Simulation summary

| formula | symmetry | case | theory | shortest He-Ta interatomic distance [Å] | shortest distance from He to any Ta site of the undistorted host lattice [Å] |
|---|---|---|---|---|---|
| Ta (elemental tantalum) | No. 136 | Heᵢ, most stable site, He next to 4 Ta | DFT-r2SCAN | 1.97 | 1.79 |